DFT results

wurtzite AlN [P63mc], Be on Al's site next to Si on Al's site, charge +1, spin 1/2, about Cs symmetry, nucleus: Si with 4 N at 1.77 to 1.78 Å, part of the defect, 4.97 Å from the atom with the most spin
functional: HSE06
remark: the isotropic part lacks core polarization
Fermi-contact hyperfine coupling a for silicon-29: -0.55 MHz
anisotropic part b of the silicon-29 hyperfine interaction (where A∥ = a + 2b): -0.35 MHz

diamond cubic Si, (In_{Si}–Coᵢ) defect complex, charge 0, spin 1, about C3v symmetry, nucleus: Si with 4 Si at 2.34 to 2.37 Å, 4.53 Å from the atom with the most spin, mean of 6 alike
functional: DD-PBE0 on HSE06 geometries
remark: the isotropic part lacks core polarization
Fermi-contact hyperfine coupling a for silicon-29: -5.04 MHz
anisotropic part b of the silicon-29 hyperfine interaction (where A∥ = a + 2b): -0.72 MHz

4H-SiC [P6₃mc], (Mg_{Si}–N_{C}) defect complex, 4H polytype, charge +1, spin 1, on the hexagonal site of C and the quasi-cubic site of Si, about Cs symmetry, nucleus: Si with 4 C at 1.87 to 1.90 Å, 1.87 Å from the atom with the most spin, mean of 2 alike
functional: r2SCAN on HSE06 geometries
remark: the isotropic part lacks core polarization
Fermi-contact hyperfine coupling a for silicon-29: 10.9 MHz
anisotropic part b of the silicon-29 hyperfine interaction (where A∥ = a + 2b): -0.67 MHz

sinoite (Si₂N₂O), (C_{N}–C_{N}) defect complex, charge -1, spin 1/2, about C1 symmetry, nucleus: Si with 1 O at 1.64 Å, 2 N at 1.72 to 1.73 Å and 1 C at 1.79 Å, 1.79 Å from the atom with the most spin
functional: PBEsol on HSE06 geometries
remark: the isotropic part lacks core polarization
Fermi-contact hyperfine coupling a for silicon-29: 23.3 MHz
anisotropic part b of the silicon-29 hyperfine interaction (where A∥ = a + 2b): -1.35 MHz

α-quartz SiO₂, (Ga_{Si}–Naᵢ) defect complex, charge +1, spin 1/2, about C1 symmetry, nucleus: Si with 4 O at 1.59 to 1.70 Å, 1.7 Å from the atom with the most spin
functional: DD-PBE0 on HSE06 geometries
remark: HSE06, which gave the structure, may spread the hole too far; the isotropic part lacks core polarization
Fermi-contact hyperfine coupling a for silicon-29: 31.0 MHz
anisotropic part b of the silicon-29 hyperfine interaction (where A∥ = a + 2b): -0.63 MHz

beta-Si₃N₄, (C_{Si}–Ge_{Si}) defect complex, charge -1, spin 1/2, about C1 symmetry, nucleus: Si with 4 N at 1.73 to 1.75 Å, 2.71 Å from the atom with the most spin
functional: PBEsol on HSE06 geometries
remark: the isotropic part lacks core polarization
Fermi-contact hyperfine coupling a for silicon-29: -22.3 MHz
anisotropic part b of the silicon-29 hyperfine interaction (where A∥ = a + 2b): -2.14 MHz

monoclinic ZrO₂ [P2₁/c], (Si_{Zr}–Si_{Zr}) defect complex, charge +1, spin 1/2, about C1 symmetry, nucleus: Si with 4 O at 1.64 to 1.66 Å, part of the defect, 2.89 Å from the atom with the most spin
functional: DD-PBE0 on HSE06 geometries
remark: the isotropic part lacks core polarization
Fermi-contact hyperfine coupling a for silicon-29: 16.7 MHz
anisotropic part b of the silicon-29 hyperfine interaction (where A∥ = a + 2b): -0.61 MHz

ZB GaAs, (Si_{As}–V_{As}) defect complex, charge +1, spin 1/2, about Cs symmetry, nucleus: Si with 4 Ga at 2.35 to 2.42 Å, part of the defect, 6.15 Å from the atom with the most spin
functional: HSE06
remark: this charge is never the stable one; the isotropic part lacks core polarization
Fermi-contact hyperfine coupling a for silicon-29: 1.15 MHz
anisotropic part b of the silicon-29 hyperfine interaction (where A∥ = a + 2b): -0.15 MHz

ZrHfO₄ [Pc], (Si_{Hf}–Oᵢ) defect complex, polar orthorhombic phase, Hf and Zr in alternate (001) planes, charge -1, spin 1/2, about C1 symmetry, nucleus: Si with 6 O at 1.74 to 2.01 Å, part of the defect, 1.75 Å from the atom with the most spin
functional: r2SCAN on HSE06 geometries
remark: this charge is never the stable one; the isotropic part lacks core polarization
Fermi-contact hyperfine coupling a for silicon-29: 19.7 MHz
anisotropic part b of the silicon-29 hyperfine interaction (where A∥ = a + 2b): -0.83 MHz

monoclinic Ga₂O₃, (C_{O}–Si_{Ga}) defect complex, charge 0, spin 1/2, on the Ga site with 4 O at a mean 1.84 Å and the O site with 3 Ga at a mean 1.87 Å, about C1 symmetry, nucleus: Si with 3 O at 1.67 to 1.68 Å and 1 C at 1.77 Å, part of the defect, 1.77 Å from the atom with the most spin
functional: r2SCAN on HSE06 geometries
remark: the isotropic part lacks core polarization
Fermi-contact hyperfine coupling a for silicon-29: 48.5 MHz
anisotropic part b of the silicon-29 hyperfine interaction (where A∥ = a + 2b): -2.39 MHz

HfSiO₄ [I4₁/amd], Cu_{Hf} center, charge -1, spin 1, about C2v symmetry, nucleus: Si with 4 O at 1.63 Å, 3.39 Å from the atom with the most spin, mean of 2 alike
functional: HSE06
remark: the isotropic part lacks core polarization
Fermi-contact hyperfine coupling a for silicon-29: -1.79 MHz
anisotropic part b of the silicon-29 hyperfine interaction (where A∥ = a + 2b): -0.86 MHz

zinc-blende SiGe, Mn_{Si} center, an ordered alloy, charge +1, spin 1, about Td symmetry, nucleus: Si with 4 Ge at 2.40 Å, 7.86 Å from the atom with the most spin, mean of 12 alike
functional: PBEsol on HSE06 geometries
remark: may be spin-contaminated; the isotropic part lacks core polarization
Fermi-contact hyperfine coupling a for silicon-29: 0.59 MHz
anisotropic part b of the silicon-29 hyperfine interaction (where A∥ = a + 2b): 0.58 MHz